DFT results

Crystal	Space group	Functional	Result
CPO-27-Ni (C8H2Ni2O6)	-	r2SCAN+rVV10	main component Vzz of the EFG tensor at Ni 11.1 ×10²¹ V/m²; ηQ(Ni) 0.12; absolute value of the nuclear quadrupole coupling constant of nickel 43.6 MHz; highest Ni NQR frequency 21.8 MHz; main component Vzz of the EFG tensor at H 2.88 ×10²¹ V/m²; ηQ(H) 0.06
Rb2K3TlF6	C2/m	HSE06	calculated direct band gap 5.30 eV; calculated band gap with SOC 5.04 eV; calculated Eg^dir (with SOC) 5.04 eV